Simulation summary

We ran MACE-MPA-0+D3(BJ) (machine-learned potential) on AgCu3O2 (space group R-3m) and found that its modulus of rigidity (Hill average) is 5.50 GPa, its E_Hill is 16.17 GPa, its C11 is 108.7 GPa, its C12 is 77.84 GPa, its C13 is 83.27 GPa and its C33 is 115.0 GPa.
When Zn3S2Se (space group No. 119) is calculated with PBEsol, the modulus of rigidity (Hill average) is 32.34 GPa, the E_Hill is 84.90 GPa, the C11 is 128.7 GPa, the C12 is 37.68 GPa and the C13 is 61.83 GPa.